HSE06 hybrid DFT gives C on O's site next to Sr on Zr's site in monoclinic ZrO2 [P21/c] (charge -1, spin 1/2, on the O site with 3 Zr at a mean 2.09 Å, about C1 symmetry, nucleus: Sr with 6 O at 2.29 to 2.50 Å, part of the defect, 2.9 Å from the atom with the most spin) (remark: the isotropic part lacks core polarization) a ⁸⁷Sr hyperfine principal value A1 (ordered by increasing magnitude) of 1.16 MHz, a principal HFCC A(⁸⁷Sr), intermediate in magnitude of 1.68 MHz and a principal HFCC A(⁸⁷Sr), greatest in magnitude of 2.12 MHz.